Crystal; Space group; System; Method; Remark; Specific surface energy [J m⁻²]
stannite-type Cu₂HgGeTe₄; -; (102) surface; r2SCAN+rVV10; -; 0.47
NiAl2; Fm-3m; (331) surface, no spin; r²SCAN; -; 1.67
chalcopyrite AgAlS2; I-42d; (211) surface; r2SCAN+rVV10; -; 0.81
orthorhombic NbPt₂; Immm; (110) surface; r²SCAN; -; 1.99
hexagonal GdNiAl; P6̄2m; (112̄1) surface; r²SCAN; -; 1.34
monoclinic CaBr₄; C2/m; (001) surface; r²SCAN; -; 0.04
tetragonal SrBiMn₂O₆; I4mm; (211) surface; r²SCAN; -; 1.11
orthorhombic HgZn₃Se₄; Pmn2₁; (120) surface; r2SCAN+rVV10; -; 0.42
rhombohedral GdSbTe₃; R3m; (112̄0) surface; r²SCAN; -; 0.51
NaCuZrS3; Cmcm; (010) surface; r²SCAN; -; 0.31
monoclinic Cu₂HgSnTeSe₃; Cm; (110) surface; r2SCAN+rVV10; -; 0.48
trigonal Zr₂N; P3̄1m; (112̄2) surface; r²SCAN; -; 1.94
hexagonal Y₃AlN₂; P6₃/mmc; (202̄1) surface; r²SCAN; -; 1.19
hexagonal Laves phase MgIr₂; -; (112̄2) surface; r²SCAN; -; 2.04
tetragonal CdZnSn₂As₄; I4̄; (211) surface; r2SCAN+rVV10; -; 0.75
tetragonal Y₄Mg₃Zn; P4/mmm; (104) surface; r²SCAN; -; 1.01
CsPbLaF6; Imm2; (001) surface; r²SCAN; -; 0.31
monoclinic Fe₅Pd₇; C2/m; (201̄) surface; r²SCAN; -; 1.71
orthorhombic Si₂Te; Cmcm; (010) surface; r2SCAN+D4; -; 0.13
chalcopyrite cadmium germanium arsenide; -; (100) surface; r2SCAN+rVV10; -; 0.80
orthorhombic Hf₂ZrGaC; Cmcm; (021) surface; r²SCAN; -; 2.30
hexagonal Ba₂Mn₂Bi₂O; P6₃/mmc; (112̄0) surface; r²SCAN; -; 0.67
trigonal calcium orthogermanate; P3̄m1; (112̄0) surface; r²SCAN; -; 1.04
cubic Li₂NiIn; F4̄3m; (110) surface, no spin; r2SCAN+rVV10; -; 1.11
monoclinic Ag₂CdGeTe₂Se₂; C2; (111̄) surface; r²SCAN; may be polar; 0.31
monoclinic Sc₃Hf₂N₄; C2/m; (312̄) surface; r²SCAN; -; 1.47
rhombohedral Pt₃Au₂; R3̄m; (011̄5) surface; r²SCAN; -; 1.32
rhombohedral SnGe₄Te₄Se; R3m; (101̄4) surface; r2SCAN+rVV10; -; 0.46
orthorhombic Sr₂Ga₂S₅; Pbca; (100) surface; r²SCAN; may be polar; 0.72
tetragonal Cu₂MnSiS₄; I4̄; (110) surface; r²SCAN; may be polar; 0.66
tetragonal Nb₄NiGe; I422; (312) surface, no spin; r²SCAN; -; 2.47
orthorhombic Li₄Nb₂O₅; Cmmm; (001) surface; r²SCAN; -; 0.93